DFT results

PBEsol on HSE06 geometries predicts that a chromium substitutional on germanium in rutile GeO2 in P42/mnm (charge -1, spin 3/2, about D2h symmetry, nucleus: Ge with 6 O at 1.84 to 1.92 Å, 3.43 Å from the atom with the most spin, mean of 4 alike) has a ⁷³Ge NQCC (eQV_zz/h) of 22.5 MHz and an integrated spin magnetization in the atom's Voronoi volume of 0.003 electrons.